C49 HfSi2 (Cmcm) by r2SCAN, for the best-conducting or the mean polarisation (remark: above a zero of ε1 at 0.90 eV that is too damped to count) => lowest plasmon energy (best-conducting or mean polarization) 18.88 eV
Li2Na4GeSbS2 (P42/mcm) by r2SCAN, for the best-conducting or the mean polarisation => lowest plasmon energy (best-conducting or mean polarization) 3.07 eV
AlZn (I41md) by r2SCAN, for the best-conducting or the mean polarisation => lowest plasmon energy (best-conducting or mean polarization) 14.32 eV
In4S5 (R-3m) by r2SCAN+rVV10, for the best-conducting or the mean polarisation => lowest plasmon energy (best-conducting or mean polarization) 1.76 eV
La4Mg2P3S2 (P-3m1) by r2SCAN+rVV10, for the best-conducting or the mean polarisation => lowest plasmon energy (best-conducting or mean polarization) 1.63 eV
LiCu2Si (Fm-3m), wavelength: 633, thickness: 10 by PBEsol, for the best-conducting or the mean polarisation => lowest plasmon energy (best-conducting or mean polarization) 1.98 eV
LaSrC4 (C2/m) by r2SCAN, for the best-conducting or the mean polarisation => lowest plasmon energy (best-conducting or mean polarization) 2.14 eV
OsAc3 (R-3c), wavelength: 633, thickness: 10 by r2SCAN, for the best-conducting or the mean polarisation (remark: above a zero of ε1 at 0.83 eV that is too damped to count) => lowest plasmon energy (best-conducting or mean polarization) 10.71 eV
Ga2Bi7O11 (Aem2), wavelength: 555, thickness: 200 by r2SCAN, for the best-conducting or the mean polarisation => lowest plasmon energy (best-conducting or mean polarization) 1.04 eV
Ta2Sn3O6 (P63/mcm) by r2SCAN+rVV10, for the best-conducting or the mean polarisation => lowest plasmon energy (best-conducting or mean polarization) 4.19 eV
Ga7La8Si9 (P-6m2) by r2SCAN+rVV10, for the best-conducting or the mean polarisation (remark: above a zero of ε1 at 2.28 eV that is too damped to count) => lowest plasmon energy (best-conducting or mean polarization) 14.06 eV
Ac2OTe4 (Amm2) by r2SCAN, for the best-conducting or the mean polarisation => lowest plasmon energy (best-conducting or mean polarization) 2.66 eV
Y3MgN (Pm-3m) by r2SCAN, for the best-conducting or the mean polarisation (remark: above a zero of ε1 at 0.37 eV that is too damped to count) => lowest plasmon energy (best-conducting or mean polarization) 7.55 eV
Ca3LaO4 (I4132) by r2SCAN, for the best-conducting or the mean polarisation => lowest plasmon energy (best-conducting or mean polarization) 1.97 eV
K2MgSb (P4/nmm), wavelength: 555, thickness: 200 by PBEsol, for the best-conducting or the mean polarisation => lowest plasmon energy (best-conducting or mean polarization) 0.94 eV, threshold energy for interband transitions to give ε″ = 1 (most conductive or averaged polarisation) 0.89 eV
Sr3Bi2Br2 (P4/nmm) by r2SCAN+rVV10, for the best-conducting or the mean polarisation => lowest plasmon energy (best-conducting or mean polarization) 1.71 eV
BiNd2O2 (I4/mmm) by r2SCAN, for the best-conducting or the mean polarisation => lowest plasmon energy (best-conducting or mean polarization) 2.16 eV
Zr2MgN3 (Immm) by r2SCAN+rVV10, for the best-conducting or the mean polarisation => lowest plasmon energy (best-conducting or mean polarization) 2.15 eV
LiMg2Ga4 (I4/mmm) by r2SCAN, for the best-conducting or the mean polarisation => lowest plasmon energy (best-conducting or mean polarization) 13.24 eV
ScYTe6 (Amm2) by r2SCAN+rVV10, for the best-conducting or the mean polarisation => lowest plasmon energy (best-conducting or mean polarization) 16.63 eV
Ag2Ca (Imma) by r2SCAN, for the best-conducting or the mean polarisation (remark: above a zero of ε1 at 3.87 eV that is too damped to count) => lowest plasmon energy (best-conducting or mean polarization) 8.62 eV
Ca2Te2O7 (Fd-3m) by r2SCAN, for the best-conducting or the mean polarisation => lowest plasmon energy (best-conducting or mean polarization) 1.68 eV
HfGaNI (Cmcm) by r2SCAN+rVV10, for the best-conducting or the mean polarisation => lowest plasmon energy (best-conducting or mean polarization) 2.35 eV
TaSe2 (R-3m) by r2SCAN, for the best-conducting or the mean polarisation (remark: above a zero of ε1 at 2.40 eV that is too damped to count) => lowest plasmon energy (best-conducting or mean polarization) 9.10 eV
Al9In6Ca5 (R-3m) by r2SCAN, for the best-conducting or the mean polarisation => lowest plasmon energy (best-conducting or mean polarization) 12.72 eV
Tb12P3Se10 (P-1) by r2SCAN, for the best-conducting or the mean polarisation (remark: above a zero of ε1 at 1.92 eV that is too damped to count) => lowest plasmon energy (best-conducting or mean polarization) 17.11 eV
Ti5N2 (C2/c) by r2SCAN, for the best-conducting or the mean polarisation (remark: above a zero of ε1 at 0.30 eV that is too damped to count) => lowest plasmon energy (best-conducting or mean polarization) 14.04 eV
Nb3TiAg8Sr3O13 (P-1), wavelength: 633, thickness: 10 by r2SCAN+rVV10, for the best-conducting or the mean polarisation => lowest plasmon energy (best-conducting or mean polarization) 2.13 eV
Rh8La3Ca (R3m) by r2SCAN, for the best-conducting or the mean polarisation (remark: above a zero of ε1 at 0.57 eV that is too damped to count) => lowest plasmon energy (best-conducting or mean polarization) 10.20 eV
Sc4Ca3O8 (Cmcm) by r2SCAN, for the best-conducting or the mean polarisation => lowest plasmon energy (best-conducting or mean polarization) 2.16 eV
Sc2Mg3Ga6Al9 (R-3m) by r2SCAN, for the best-conducting or the mean polarisation => lowest plasmon energy (best-conducting or mean polarization) 14.94 eV
Tl2NbS2 (P63/mmc) by r2SCAN, for the best-conducting or the mean polarisation (remark: above a zero of ε1 at 2.43 eV that is too damped to count) => lowest plasmon energy (best-conducting or mean polarization) 4.08 eV